Calculated properties

## monoclinic HfO2, point defect Sc(Hf), total spin moment of 2 μB in the +1 charge state and 1 μB in the 0 charge state
HSE06 results
remark: the same atoms are lower as another defect; the host also self-traps holes; such energies were too low in their lab check
vertical photoionization energy (hole release from charge +1): 1.44 eV

## the gas-phase dissociation BMeI2 → BMeI + I
ωB97M-V//ωB97X-D3(BJ) results
remark: not checked against measurements
bond dissociation energy at 0 K: 3.50 eV

## Ti_Si defect 3.8 Å beneath the Co/Si-terminated (110) surface of CoSi2
RPBE on rescaled rev-vdW-DF2 geometries results
remark: the same calculation in rev-vdW-DF2 missed its lab check on pure metals
substitution energy (Ti taken from solid Ti, Si returned to solid Si): -0.26 eV

## SiHF2* → SiHF* + F* on the Ni/Si-terminated NiSi(010) surface (lattice parameters b < a < c)
RPBE//rev-vdW-DF2 results
remark: not checked against measurements
reaction energy (each species adsorbed separately): -0.46 eV

## an isolated pair of neutral Cu and Sn atoms, lowest electronic state found, head-on collision, by centre-of-mass energy
scalar-relativistic CCSD(T) results
remark: not checked against measurements
distance of closest approach (at 1 eV): 1.864 Å
distance of closest approach (at 3 eV): 1.763 Å
distance of closest approach (at 10 eV): 1.577 Å
distance of closest approach (at 30 eV): 1.354 Å
distance of closest approach (at 100 eV): 1.101 Å
distance of closest approach (at 300 eV): 0.868 Å

## TiCl4/TiC(100) adsorption system with a bare substrate, 0.82 intact molecules per nm²
r²SCAN+rVV10 results
remark: this method missed its lab check
adsorption energy (negative if bound): -3.10 eV

## cuprite Cu2O, point defect As(Cu)
HSE06 results
highest stable charge: 1 e

## reaction SiCl3Br(g) + e⁻ → SiCl2Br(g) + Cl⁻(g)
ωB97M-V//ωB97X-D3(BJ) results
remark: not checked against measurements
thermochemical threshold energy at 0 K: 1.09 eV

## N on O's site in amorphous InGaZnO4 of low density (5.24 g/cm³), at an O site originally bonded to Ga at 1.86 Å, Ga at 1.90 Å, Zn at 2.03 Å, Zn at 2.27 Å
r2SCAN results
remark: a learned potential made the glass; not checked against measurements, and a related check on crystals missed; one site in one model; includes a lasting rearrangement of the glass
transition level above valence band (+1/-1): 0.12 eV

## AlH2 adsorbed on Al/Rh-terminated RhAl(110)
rev-vdW-DF2 results
shortest bond from adsorbate Al to surface Rh: 2.41 Å
shortest bond from adsorbate Al to surface Al: 2.93 Å
shortest bond from adsorbate H to surface Rh: 1.65 Å
longest Al-H bond length within the adsorbate: 2.02 Å

## the aqueous conversion of [Cu(C4H4O6)(H2O)2]⁻ (roughly seesaw, singlet, ligand bound by 2 alcohol OH, protonated at coordinated alcohol O ×2) to [Cu(C4H4O6)(H2O)]⁻ (T-shaped, singlet, ligand bound by 1 alcohol OH and 1 carboxyl O, protonated at alcohol O and coordinated alcohol O), balanced by liquid water; ligand, in any protonation state: L-tartrate
LC-ωPBE-D3(BJ)/SMD//B3LYP-D4 with no outer waters results
remark: not checked against measurements
standard Gibbs energy change at 25 °C: -11.7 kJ/mol

## cubic ZrN [#225], point defect Si(Zr), chemical potentials bounded by the elemental phases or spontaneous vacancy formation, competing compounds not considered
RPBE on r²SCAN geometries results
remark: not checked against measurements
solution energy (Zr-rich, Si from bulk Si): 4.18 eV
solution energy (N-rich, Si from bulk Si): 2.21 eV